Computed values

[r2SCAN+rVV10] clean AlN(10-10) surface, surface N atom (bonded to 3 Al, and to N of the adsorbate; 0.1 Å below the adsorbate-free surface's top heavy atom) beside intact adsorbed N2O, at a coverage of 1.08/nm²: shortest bond length N-Al = 1.89 Å, longest bond length N-Al = 1.90 Å, bond length N-N (to the adsorbate) = 1.44 Å